Calculations on NaGeBiTe3 [P3m1] (+1% uniaxial strain along [0001]) with HSE06 yield a mean atomic volume of 31.0 Å³ per atom.
With HSE06, we obtain for Co4Ni3Pt [No. 156] a mean atomic volume of 12.4 Å³ per atom.